How well do first-principles methods describe ReAl12 (Im-3)?

Density
- calculated, DFT-r2SCAN: 4.04 g/cm³
- lab: 3.97 g/cm³ (X-ray)

Lattice constant a
- calculated, DFT-r2SCAN: 7.481 Å
- lab: 7.527 Å (WAl12 type)
- lab: 7.528 Å (cubic)